DFT results

MoWSe₄ in P-6m2, #187, +0.8% isotropic strain within the (0001) plane by PBE+D3(BJ) → hole mass (harmonic mean over directions) 0.827 m_e, energy relative to the unstrained cell 1.664 meV/atom, mean in-plane stress, positive in tension 1.762 GPa
TiO2 in Fd-3m, -1.2% biaxial strain in the (001) plane by LAK (remark: doubtful) → hole mass (harmonic mean over directions) 1.380 m_e; vs experiment: unstrained TiO2 (anatase, I41/amd): hole mass = 0.8 m_e
Zr₂SrBaO₆ in P4/mmm, #123, [100]–[001] shear strain: +3.6% by r²SCAN+rVV10 (remark: doubtful) → hole mass (harmonic mean over directions) 1.288 m_e
Ti₂GaCuO₆ in R3, #146, +1.6% uniaxial deformation along [1-100] by PBE (remark: doubtful) → hole mass (harmonic mean over directions) 4.956 m_e
AlB₃N₃As in Pmm2, #25 by r²SCAN+D3(BJ) (remark: doubtful) → hole mass (harmonic mean over directions) 0.375 m_e
Sn₂PbSrO₆ in Amm2, #38, +3% uniaxial deformation along [010] by PBE (remark: doubtful) → hole mass (harmonic mean over directions) 1.855 m_e
NbTaK₂O₆ in P4/mmm, #123 by PBE (remark: doubtful) → hole mass (harmonic mean over directions) 1.436 m_e
HgGaO2 in Cmmm by PBE → hole mass (harmonic mean over directions) 0.533 m_e
ZnMgO₂ in Pm, #6, [001]–[010] shear strain: +2.25% by AM05 (remark: doubtful) → hole mass (harmonic mean over directions) 0.788 m_e
NbLaO₄ in P-4m2, #115 by PBEsol (remark: doubtful) → hole mass (harmonic mean over directions) 7.862 m_e
SnSiO₄ in Pmmm, #47 by PBE+D3(BJ) → hole mass (harmonic mean over directions) 1.763 m_e
PtLi₂F₆ in P4₂/mnm, #136, +3% isotropic strain within the (001) plane by PBE (remark: doubtful) → hole mass (harmonic mean over directions) 7.725 m_e